{"compound": "In₂Te₃", "system": "free-standing 2D crystal", "method": "DFT-PBE", "remark": "doubtful", "lattice constant b [Å]": 11.47}